Compound	System	Functional	Remark	Result
bare, unpassivated (10-10) GaN	surface N atom (bonded to 4 Ga; 0.1 Å below the adsorbate-free surface's top heavy atom) beside reacted NF3 (split into N2 (with N from the slab, on Ga) and 3 × F (on Ga)), 1.01 nm⁻² coverage	r2SCAN ΔSCF on r2SCAN+rVV10 geometries	its lab check passed, but had no case like this; other products may be lower	N 1s binding energy (referenced to the vacuum level of the adsorbate-free surface, calibrated to one measured line) 401.47 eV; binding energy offset of the nitrogen 1s photoemission peak from the substrate's own peak -0.32 eV; N 1s initial-state shift vs. the substrate line -0.41 eV; final-state term of ΔEB(N 1s) relative to the substrate peak 0.09 eV
amorphous ZrO2 between TiN(001) electrodes with 5.2 more O per nm²	N atom (bonded to 6 Ti at 2.07 to 2.15 Å; 3.0 Å from the defect's centre; 2.2 Å into the electrode from the electrode's other outer plane) at O on N's site (4.3 Å into the electrode from the electrode's outer plane) in a stack	PBEsol ΔSCF on r2SCAN geometries	atoms' shifts narrowly missed their lab check; one small model of the interface	Fermi-level-referenced N 1s binding energy (calibrated with one measured line) 397.43 eV; N 1s core-level shift relative to the mean binding energy inside the defect-free electrode -0.06 eV; initial-state component of the N 1s binding-energy shift, referenced to the average peak position inside the electrode in the defect-free structure -0.09 eV; final-state (FS) part of the nitrogen 1s photoemission shift from the average line inside the electrode before the defect is introduced 0.03 eV
F-terminated m-HfO2(-111) (18.3 F nm⁻²)	N atom (bonded to H, C and Si; one of 2 alike) of intact adsorbed SiH2(NHtBu)2, 0.76 nm⁻² coverage	r2SCAN ΔSCF on r2SCAN+rVV10 geometries	its lab check passed, but had no case like this; the surface is metastable, as it has a lower form; a bond of the surface opens	N 1s binding energy (referenced to the vacuum level of the adsorbate-free surface, calibrated to one measured line) 403.65 eV
hydroxylated wurtzite ZnO(0001), with 5.6 bridging OH per nm²	N atom (bonded to 2 C and Si, and to Zn of the surface) of intact adsorbed SiMe3(NMe2), coverage 0.92 per nm²	PBEsol ΔSCF on r2SCAN+rVV10 geometries	its lab check passed, but had no case like this; the slab has an unscreened polarization field; the slab's own field lowers the top's lines by roughly 0.2 eV against the substrate's; a bond of the surface opens	N 1s binding energy (referenced to the vacuum level of the adsorbate-free surface, calibrated to one measured line) 403.11 eV
hydroxylated anatase TiO2(001), with 4.7 terminal OH per nm²	N atom (bonded to 2 H and N, and to Ti of the surface; one of 2 alike) of intact adsorbed N2H4, coverage 0.78 per nm²	HSE06 ΔSCF on r2SCAN+rVV10 geometries	the real surface's full reconstruction is left out	N 1s binding energy (referenced to the vacuum level of the adsorbate-free surface, calibrated to one measured line) 406.72 eV
amorphous Al2O3 on an amorphous InGaZn4O7 substrate	added N atom (bonded to 1 O at 1.50 Å, 2 Al at 1.88 to 1.94 Å and 1 Zn at 2.19 Å; 2.1 Å into the amorphous Al2O3 from the interface) at an O vacancy with 2 N in place of 2 O beside it (charge +2; 1.2 Å into the amorphous Al2O3 from the interface) in a stack	HSE06 ΔSCF	atoms' shifts narrowly missed their lab check; one small model of the interface; includes a wider rearrangement of the stack	core-level N 1s binding energy (on a scale that puts the mean O 1s line of the amorphous Al2O3 at 531 eV, calibrated to one measured line of each element) 398.76 eV
amorphous Si3N4 with 4.3 F and 4.3 NH per nm²	N atom (bonded to H and 2 C, and to Si of the surface; donating an H bond to N) of intact adsorbed HNMe2, coverage 0.86 per nm²	r2SCAN ΔSCF on r2SCAN+rVV10 geometries	its lab check passed, but had no case like this; one small patch, and a learned potential made the glass; the surface is metastable, as it has a lower form	N 1s binding energy (referenced to the vacuum level of the adsorbate-free surface, calibrated to one measured line) 405.65 eV; binding energy offset of the nitrogen 1s photoemission peak from the substrate's own peak 2.83 eV; N 1s initial-state shift vs. the substrate line 2.20 eV; final-state term of ΔEB(N 1s) relative to the substrate peak 0.63 eV
bare, unpassivated (110) In0.5Ga0.5As	N atom (bonded to 2 H and N) of intact adsorbed N2H4, 0.69 nm⁻² coverage	r2SCAN ΔSCF on r2SCAN+rVV10 geometries	its lab check passed, but had no case like this; the alloy is an ordered stand-in	N 1s binding energy (referenced to the vacuum level of the adsorbate-free surface, calibrated to one measured line) 404.71 eV
(0001)-oriented α-Al2O3 with its surface hydroxylated to 15.3 bridging OH per nm²	N atom (in a molecule with no bond to the surface; bonded to 2 C and W; one of 2 alike) of intact adsorbed W(NtBu)2(NMe2)2, 0.73 nm⁻² coverage	r2SCAN ΔSCF on r2SCAN+rVV10 geometries	its lab check passed, but had no case like this	N 1s binding energy (referenced to the vacuum level of the adsorbate-free surface, calibrated to one measured line) 402.63 eV
bare Cu(111)	N atom (bonded to 2 C and Hf, and to Cu of the surface; one of 2 alike) of intact adsorbed Hf(NEtMe)4, coverage 0.67 per nm²	PBEsol ΔSCF on r2SCAN+rVV10 geometries	its lab check passed, but had no case like this	N 1s core-level binding energy relative to EF (calibrated against one experimental peak) 398.26 eV
clean cubic TaN(100) in a distorted geometry	surface N atom (bonded to 4 Ta, and to Si of the adsorbate; 0.6 Å below the adsorbate-free surface's top heavy atom) beside reacted SiCl2 (split into ClSi (on N and Ta) and Cl (on Ta)), 0.65 nm⁻² coverage	r2SCAN ΔSCF on r2SCAN+rVV10 geometries	its lab check passed, but had no case like this; the thin slab distorts; the surface is metastable, as it has a lower form; includes a rearrangement of the slab; the slab is probably too thin, so it may be 0.4 eV off; other products may be lower	N 1s core-level binding energy relative to EF (calibrated against one experimental peak) 396.90 eV; binding energy offset of the nitrogen 1s photoemission peak from the substrate's own peak -1.52 eV; N 1s initial-state shift vs. the substrate line -1.77 eV; final-state term of ΔEB(N 1s) relative to the substrate peak 0.25 eV
bare (110)-oriented molybdenum surface	N atom (bonded to 2 C and Hf) of intact adsorbed Hf(NEt2)4, 0.65 nm⁻² coverage	r2SCAN ΔSCF on r2SCAN+rVV10 geometries	its lab check passed, but had no case like this; the hole is probably overscreened in this small cell; a charge-transfer final state, so the main line may lie higher	N 1s core-level binding energy relative to EF (calibrated against one experimental peak) 397.98 eV
ZrO2(001) (monoclinic, hydroxylated, bridging OH at 7.5 nm⁻²)	N atom (in C12H29N3Ta; bonded to 2 C and Ta, and to Zr of the surface) of the adsorbed product of the step O-H* + Ta(NtBu)(NEt2)3 → O-Ta(NtBu)(NEt2)2* + HNEt2, 0.93 nm⁻² coverage	r2SCAN ΔSCF on r2SCAN+rVV10 geometries	its lab check passed, but had no case like this; the product may have lower forms	N 1s binding energy (referenced to the vacuum level of the adsorbate-free surface, calibrated to one measured line) 402.51 eV
TiN(111) with a full NH adlayer extending the nitrogen sublattice	surface N atom (bonded to H and Ti, and to N of the adsorbate; 1.1 Å above the adsorbate-free surface's top heavy atom) beside adsorbed atomic N, 1.08 nm⁻² coverage	RPBE ΔSCF on r2SCAN+rVV10 geometries	its lab check passed, but had no case like this; an idealized termination; a bond of the surface opens	N 1s core-level binding energy relative to EF (calibrated against one experimental peak) 397.68 eV; binding energy offset of the nitrogen 1s photoemission peak from the substrate's own peak 0.46 eV
bare (110)-oriented tungsten surface	N atom (bonded to 2 C and Si, and to W of the surface) of intact adsorbed trimethyl(pyrrolidino)silane, 0.88 nm⁻² coverage	RPBE ΔSCF on r2SCAN+rVV10 geometries	its lab check passed, but had no case like this	N 1s core-level binding energy relative to EF (calibrated against one experimental peak) 399.34 eV
α-cristobalite SiO2(101) with 4.9 NH2 per nm²	surface N atom (bonded to 2 H and Si, and to Al of the adsorbate; donating an H bond to N; 0.3 Å below the adsorbate-free surface's top heavy atom) beside the adsorbed product of the step N-H* + AlMe2(OiPr) → N-AlMe(OiPr)* + CH4, coverage 0.61 per nm²	r2SCAN ΔSCF on r2SCAN+rVV10 geometries	its lab check passed, but had no case like this; one of several forms of this termination; the surface is metastable, as it has a lower form; the product may have lower forms	N 1s binding energy (referenced to the vacuum level of the adsorbate-free surface, calibrated to one measured line) 404.41 eV
bare AlN(10-10)	surface N atom (bonded to 3 Al, and to Si of the adsorbate; 0.2 Å above the adsorbate-free surface's top heavy atom; one of 2 alike) beside reacted Si2Cl6 (split into Cl4Si2 (on Al and N) and 2 × Cl (on Al)), coverage 1.08 per nm²	r2SCAN ΔSCF on r2SCAN+rVV10 geometries	its lab check passed, but had no case like this; other products may be lower	N 1s binding energy (referenced to the vacuum level of the adsorbate-free surface, calibrated to one measured line) 402.71 eV; binding energy offset of the nitrogen 1s photoemission peak from the substrate's own peak 1.61 eV; N 1s initial-state shift vs. the substrate line 1.55 eV; final-state term of ΔEB(N 1s) relative to the substrate peak 0.06 eV
bare (111)-oriented iridium surface	N atom (bonded to 2 C and Si; one of 2 alike) of intact adsorbed SiH2(NEt2)2, 0.63 nm⁻² coverage	r2SCAN ΔSCF on r2SCAN+rVV10 geometries	its lab check passed, but had no case like this; at best metastable, as a reacted form is lower	N 1s core-level binding energy relative to EF (calibrated against one experimental peak) 397.98 eV
pristine p(2×2)-reconstructed Ge(100) with buckled dimers	N atom (in C4H12NSi; bonded to 2 C and Si) of the adsorbed product of the step SiH2(NEt2)2 → SiH2(NEt2)* + NEt2*, 0.78 nm⁻² coverage	HSE06 ΔSCF on r2SCAN+rVV10 geometries	its lab check passed, but had no case like this; the product may have lower forms	N 1s binding energy (referenced to the vacuum level of the adsorbate-free surface, calibrated to one measured line) 402.76 eV
orthorhombic Hf0.5Zr0.5O2 between TiN(111) electrodes with 5.6 more O per nm²	added N atom (bonded to 3 Ti at 2.08 to 2.26 Å and 2 Hf at 2.09 to 2.25 Å; 1.5 Å outside the electrode's outer plane that the polarization points towards) at N on O's site (1.5 Å outside the electrode's outer plane that the polarization points towards) in a stack	LAK ΔSCF on r2SCAN geometries	atoms' shifts narrowly missed their lab check; one small model of the interface; the oxide has a head-to-head domain wall	Fermi-level-referenced N 1s binding energy (calibrated with one measured line) 397.19 eV; N 1s core-level shift relative to the mean binding energy inside the defect-free electrode 0.29 eV
OH-covered β-Ga2O3(010) (terminal hydroxyl density 5.8 nm⁻², bridging hydroxyl density 5.8 nm⁻²)	N atom (in C4H13N2OSn; bonded to 2 C and Sn, and to Ga of the surface) of the adsorbed product of the step O-Sn(NMe2)3* + H2O → O-Sn(NMe2)2(OH)* + HNMe2 (earlier: Sn(NMe2)4 binds at O-H and loses NMe2 as HNMe2), 0.73 nm⁻² coverage	HSE06 ΔSCF on r2SCAN+rVV10 geometries	its lab check passed, but had no case like this; the product may have lower forms	N 1s binding energy (referenced to the vacuum level of the adsorbate-free surface, calibrated to one measured line) 403.92 eV
pristine p(2×2)-reconstructed Si(100) with buckled dimers	N atom (bonded to 2 C and Ta, and to Si of the surface; one of 2 alike) of intact adsorbed Ta(NtBu)(NEt2)3, 0.42 nm⁻² coverage	PBEsol ΔSCF on r2SCAN+rVV10 geometries	its lab check passed, but had no case like this; at best metastable, as a reacted form is lower	N 1s binding energy (referenced to the vacuum level of the adsorbate-free surface, calibrated to one measured line) 404.18 eV
bare (111)-oriented palladium surface	N atom (in H3N2; bonded to H and N, and to Pd of the surface) of the adsorbed product of the step N2H4 → NHNH2* + H* (N2H4 dissociates at a bond to H), 0.95 nm⁻² coverage	RPBE ΔSCF on r2SCAN+rVV10 geometries	the product may have lower forms	N 1s core-level binding energy relative to EF (calibrated against one experimental peak) 398.08 eV
clean C54-TiSi2(001)	N atom (bonded to 2 H and C, and to Ti of the surface) of intact adsorbed MeNH2, 0.64 nm⁻² coverage	PBEsol ΔSCF on r2SCAN+rVV10 geometries	its lab check passed, but had no case like this; the thin slab distorts; the surface is metastable, as it has a lower form	N 1s core-level binding energy relative to EF (calibrated against one experimental peak) 400.58 eV
bare, unpassivated (110) InP	N atom (in NH2; bonded to 2 H, and to In of the surface) of the adsorbed product of the step NH3 → NH2* + H* (NH3 dissociates at a bond to H), 0.68 nm⁻² coverage	PBEsol ΔSCF on r2SCAN+rVV10 geometries	its lab check passed, but had no case like this; the product may have lower forms	N 1s binding energy (referenced to the vacuum level of the adsorbate-free surface, calibrated to one measured line) 401.63 eV
bare, unpassivated (110) GaAs	N atom (bonded to 2 H and N, and to Ga of the surface) of intact adsorbed N2H4, 0.74 nm⁻² coverage	r2SCAN ΔSCF on r2SCAN+rVV10 geometries	its lab check passed, but had no case like this	N 1s binding energy (referenced to the vacuum level of the adsorbate-free surface, calibrated to one measured line) 405.79 eV